DFT results

Within harmonic transition-state theory on optB88-vdW//rev-vdW-DF2, cyclo[C(CHC)CHCCHCHCH]* + O* → cyclo[C(CHC)CCCHCHCH]* + OH* on Ru(0001) (remark: the same calculation in rev-vdW-DF2 missed its lab check on barriers; a much lower path may exist) is found to have a log10 k$_{fwd}$ (s⁻¹ per site, unit coverages) at 200 °C of -6.9, a log10 k$_{fwd}$ (s⁻¹ per site, unit coverages) at 300 °C of -3.2, a log10 k$_{fwd}$ (s⁻¹ per site, unit coverages) at 400 °C of -0.6 and a log10 of the backward rate constant in site⁻¹ s⁻¹ at 300 °C and unit coverages of 2.8.

Within harmonic transition-state theory on rev-vdW-DF2, MoF$_{6}$* dissociation to MoF$_{5}$* + F* on F/Mo(110) with an initial coverage of 10.7 F atoms/nm² (slab area 1.12 × 10⁻¹⁴ cm² per cell) (remark: this method missed its lab check on clean surfaces' barriers; the layer rearranges into a higher form than its reference, and a lower one may exist; the layer has a lower arrangement that the search missed; DFT didn't follow the whole path; may be too fast, as any rise to the separated fragments isn't counted) is found to have a log10 of the rate constant of the forward reaction in s⁻¹ at 200 °C of 8.9, a log10 of the rate constant of the forward reaction in s⁻¹ at 300 °C of 9.5 and a log10 of the rate constant of the forward reaction in s⁻¹ at 400 °C of 9.8.